First-principles data

Q: What does HSE06@PBE give for Al$_2$Ga$_2$SbAs$_3$ (Fmm2, #42)?
A: The calculated E$_{gap}$ is 1.15 eV.